Calculated properties

At the HSE06+D3 level, hexagonal close-packed argon (remark: doubtful: two programs disagree under rVV10) shows a V/N of 42.4 Å3/atom. At the SevenNet-l3i5 (machine-learned potential) level, cubic Co7Ge (space group Fm-3m) shows a Hill shear modulus of 66.15 GPa, a polycrystalline Young's modulus (Hill) of 174.9 GPa, an elastic stiffness coefficient c11 of 197.1 GPa, an elastic stiffness coefficient c12 of 146.8 GPa, an elastic stiffness coefficient c44 of 123.5 GPa and a Poisson's ratio from the Hill-averaged bulk and shear moduli of 0.322. At the vdW-DF level, triclinic Ba2Ag4Sn2SeS5Te2 (space group P1) shows a hole effective mass (harmonic mean over directions) of 0.497 m_e. At the DFT (PBEsol) level, monoclinic Cu2ZnSnS2Se2 (space group C2) shows a ΔH_f of -0.42 eV/atom. According to PET-MAD-S 1.6 (machine-learned potential), orthorhombic ZrTiIr (space group Imma) (biaxially strained by -1% in the (001) plane) has a V/N of 17.7 Å3/atom. At the DFT (r2SCAN) level, monoclinic ZrNb2VN4 (space group P2/m) (ferromagnetic (100) planes stacked antiferromagnetically) shows a calculated density of 7.404 g cm⁻³ and an avg. NN distance r_NN of 2.189 angstrom. According to DFT (PBEsol), rhombohedral HgZn4Te5 (space group R3m) (+1% [0001] uniaxial strain) has a V/N of 29.4 Å3/atom. According to DFT (PBEsol), orthorhombic Mg2ZnSb2 (space group Ibam) has a ΔH_f of -0.23 eV/atom. At the AM05 level, cubic W7Ni (space group Im-3m) shows a D(E) averaged from about 0.2 eV below to about 0.2 eV above E_F of 0.691 states/eV per atom. At the DFT (r2SCAN) level, tetragonal Hf3C2 (space group P4/mbm) (in the unit cell of Hf3B2) shows a D(E) averaged from about 0.2 eV below to about 0.2 eV above E_F of 0.684 states/eV per atom. At the MS0 level, monoclinic C7H6Bi2 (space group P2_1) (remark: doubtful) shows an electron effective mass m* of 3.52 m_e. At the DFT (PBEsol) level, trigonal CoCuAl (space group P3m1) shows a lowest zone-center optical phonon frequency (negative if imaginary) of 72.36 cm^-1. At the MACE-MPA-0+D3(BJ) (machine-learned potential) level, TlSeS (space group P21/c) (at 3 GPa) shows a V/N of 25.2 Å3/atom. At the DFT (r2SCAN) level, orthorhombic TiSn2 (space group Fddd) shows a ΔH_f of -0.22 eV/atom. According to mBJ, rhombohedral SrAl2SnO6 (space group R32) has an electron effective mass m* of 0.42 m_e. According to DFT (PBEsol), rhombohedral Ga4As3Sb (space group R3m) has a V/N of 24.1 Å3/atom. At the rigid-ion Morse (force field) level, tetragonal SrSnO3 (space group I4/mcm) (-3.6% uniaxial strain along [110]) shows an energy difference ΔE with respect to the unstrained lattice of 13.54 meV per atom and an applied uniaxial stress (σ > 0 for tension) of -9.336 GPa. According to hybrid DFT (HSE06), Hg2InBi5 (space group Cm) (remark: doubtful: it includes the strain energy of another functional's geometry) has a ΔH_f of 0.10 eV/atom. At the DFT (r2SCAN) level, CsCN (space group Pmmn) (remark: doubtful) shows a hole effective mass (harmonic mean over directions) of 2.382 m_e. At the MACE-MPA-0 (machine-learned potential) level, tetragonal Fe3GaZn2 (space group P4/mmm) (remark: without LO-TO splitting) shows a highest optical phonon frequency at Γ of 232 cm^-1. At the DFT (PBEsol) level, WCo3 (space group R-3m) shows a ΔH_f of -0.12 eV/atom. According to DFT (PBEsol), Si3C4 (space group C2/m) (+3% shear strain between [100] and [010]) has an electron effective mass m* of 0.38 m_e. At the hybrid DFT (HSE06) level, orthorhombic NbV2Ge2Si4 (space group Fmm2) shows a calculated energy gap of 0.00 eV. According to PET-OMat-S (machine-learned potential), rhombohedral MgCr3VTe8 (space group R3m) has a V/N of 27.4 Å3/atom. At the PET-MAD-S 1.6 (machine-learned potential) level, orthorhombic Pb2CdSnTe4 (space group Imm2) shows a max. Γ phonon freq. (computed cell) of 120.2 cm^-1 and a total energy with respect to the P4mm configuration with 29% unlike-atom pairs of -2.182 meV per atom. According to DFT (LDA), orthorhombic TaMoIrRh (space group Pmmm) has a V/N of 14.6 Å3/atom. At the r2SCAN+rVV10 level, HfSiC2 (space group Pmm2) (remark: doubtful) shows an average electron speed at the Fermi level of 6.126 10⁵ m/s. At the DFT (r2SCAN) level, monoclinic La3Al2In4 (space group C2/m) shows a D(E) averaged from about 0.2 eV below to about 0.2 eV above E_F of 0.458 states/eV per atom, a Hill shear modulus of 34.64 GPa, a polycrystalline Young's modulus (Hill) of 86.25 GPa, a Poisson's ratio from the Hill-averaged bulk and shear moduli of 0.245, a polycrystalline P-wave velocity of 4.019 km s⁻¹ and a transverse acoustic velocity v_T in polycrystalline form of 2.335 km s⁻¹. According to DFT (r2SCAN), tetragonal NbRu2Al (space group P4/mmm) (P4/mmm configuration, 33% heteroatomic pairs) has a D(E) averaged from about 0.4 eV below to about 0.4 eV above E_F of 0.317 states/eV per atom and an energy relative to the Fm-3m ordering of 93.17 meV per atom. At the r2SCAN+D3(BJ) level, orthorhombic Ca2Pd2Zn (space group Immm) shows a D(E) averaged from about 0.2 eV below to about 0.2 eV above E_F of 0.393 states/eV per atom. According to DFT (PBEsol), monoclinic Mo3Nb7 (space group C2/m) has a lowest zone-center optical phonon frequency (negative if imaginary) of 124.6 cm^-1. At the vdW-DF2 level, orthorhombic H5AsCl2 (space group Imm2) shows a calculated smallest direct gap of 4.144 eV.